DFT results

Q: What does r²SCAN+rVV10 give for acetylacetone (enol) adsorbed on bare GaN(10-10) (coverage 1.01 per nm², reacted: split into C5H7O2 (on Ga) and H (on N), 1 O-H bond opened) (remark: not checked against measurements; other products may be lower)?
A: The reactive adsorption energy from the gas (negative if exothermic) is -3.63 eV.

Task: estimate the PBE0-D3(BJ)//ωB97X-D3(BJ) result for the reaction PbI$_2$(g) → PbI(g) + I(g) (remark: not checked against measurements).
Answer: bond dissociation energy at 0 K 2.36 eV

Q: What does DLPNO-CCSD(T)/CBS//B3LYP-D4 plus ωB97M-V/SMD solvation give for the aqueous cleavage of the P-O bond of [PH(O)2-OPH(O)2]²⁻ by water (3 further explicit waters, in pure water, associative path) (remark: this method missed its lab check; the change with temperature is unreliable; continuum solvation is poor at so high a charge)?
A: The log10 of the Eyring rate per bond in s⁻¹ (80 °C, in pure water) is -8.0 and the log10 of the Eyring rate per bond in s⁻¹ (160 °C, in pure water) is -5.6.

Task: estimate the HSE06 ΔSCF on r²SCAN+rVV10 geometries result for a Cl atom (bonded to Al of the surface) of the adsorbed product of the step MoO2Cl2 → MoO2Cl* + Cl* on clean AlN(10-10) (coverage 1.08 per nm²) (remark: its lab check passed, but had no case like this; the product may have lower forms).
Answer: core-level Cl 2p3/2 binding energy (from the vacuum level of the adsorbate-free surface, calibrated to one measured line) 203.55 eV

Q: What does PBEsol ΔSCF on r²SCAN geometries give for Au on Si's site in alpha-quartz SiO2 in P3221 (charge -1, atom: Au with 4 O at 1.94 to 1.96 Å, part of the defect) (remark: such values missed their lab check, which had only other elements; the frozen core may make Au's shifts too large; less sure, as charge may have moved towards the hole)?
A: The core-level Au 4f binding-energy shift (relative to Au on Si's site at charge -3) is 5.18 eV.

Q: What does scalar-relativistic Hartree-Fock give for a neutral H atom interacting with a neutral Sc atom in vacuum (lowest electronic state found, relative to the separate atoms) (remark: not checked against measurements)?
A: The interaction energy (0.05 Å apart) is 4311.4 eV, the interaction energy (0.07 Å apart) is 2756.5 eV, the interaction energy (0.1 Å apart) is 1648.5 eV, the interaction energy (0.125 Å apart) is 1169.5 eV, the interaction energy (0.15 Å apart) is 874.7 eV and the interaction energy (0.2 Å apart) is 542.8 eV.

Q: What does HSE06 (relaxed in HSE06) give for amorphous indium gallium zinc oxide (In:Ga:Zn = 1:4:1 in atomic ratio) with interstitial oxygen (remark: a learned potential made the glass; not checked against measurements, and a related check on crystals missed)?
A: The standard deviation over sites of the transition level (0/-2) is 0.25 eV, the standard deviation over sites of the transition level (0/-1) is 0.41 eV, the standard deviation over sites of the transition level (-1/-2) is 0.28 eV, the standard deviation over sites of the transition level above valence band (0/-2) is 0.32 eV, the standard deviation over sites of the transition level above valence band (0/-1) is 0.46 eV and the standard deviation over sites of the transition level above valence band (-1/-2) is 0.33 eV.

Task: estimate the r2SCAN meta-GGA result for O vacancy near the amorphous SiO$_2$/amorphous InGaZnO$_4$ interface (1.6 Å into the amorphous SiO2 from interface 1, at a site bonded to 2 Si + 1 Zn, Fermi level at the VBM of amorphous InGaZnO4, against O2 molecules) (remark: one site in one model; not checked against measurements).
Answer: formation energy (charge +2) 1.44 eV and formation energy (charge 0) 5.88 eV